Compound & Space group & Case & Theory & Result \\
\hline
orthorhombic Cr$_3$Fe$_3$Ge$_2$ & Amm2, No. 38 & +4.5% shear strain between [100] and [010] & PET-OMat-S (machine-learned potential) & strain energy per atom 1.797 meV per atom; tangential stress 1.024 GPa \\
tetragonal Pb$_2$HfSnO$_6$ & P4mm, No. 99 & -0.5% biaxial strain in the (001) plane & PET-OMAD-S (machine-learned potential) & strain energy per atom 0.548 meV per atom; mean in-plane stress σ$_∥$ (positive = tensile) -1.268 GPa \\
cubic CsPbBr$_3$ & - & -3% uniaxial strain along [110] & PET-OMAD-S (machine-learned potential) & strain energy per atom 1.244 meV per atom; longitudinal stress in uniaxial tension (+) or compression (−) -0.361 GPa \\
monoclinic SiGe$_2$N$_4$ & P2$_1$/m, No. 11 & +1.5% biaxial strain in the (001) plane & DFT-LDA & strain energy per atom 6.269 meV per atom; mean in-plane stress σ$_∥$ (positive = tensile) 5.845 GPa \\